DFT results

Task: estimate the PET-MAD-S 1.6 (machine-learned potential) result for RuCuAl4 intermetallic [I422, tetragonal] (remark: without LO-TO splitting).
Answer: highest optical phonon frequency at Γ 394 cm⁻¹